First-principles data

Crystal	Space group	Functional	Result
Ir₄ZnB₃	Pmmm, orthorhombic	DFT (r2SCAN)	magnetic moment 0.0 μB/atom
Y$_{2}$VSbO$_{7}$	Imma	r2SCAN+U	volume 12 Å³/atom
SrPt4P6	C2/c	DFT (r2SCAN)	bulk modulus 154 GPa
LuVO$_{4}$	C2/m	hybrid DFT (HSE06)	static dielectric constant 11
AgCd2InS4	Cm	DD-RSH-CAM with spin-orbit coupling	calculated band gap 1.8 eV
In$_{2}$TeS$_{2}$	R3m	r2SCAN+rVV10	density 5.14 g/cm³; energy above competing phases 65 meV/atom; cohesive energy 3.36 eV/atom
ZrRhCu$_{2}$	I4/mmm	DFT (r2SCAN)	volume 14 Å³/atom
Pt$_{3}$Ge$_{2}$	Pnma	DFT (r2SCAN)	adsorption energy of O by r2SCAN 1.20 eV; adsorption energy of H less that of O by r2SCAN -1.60 eV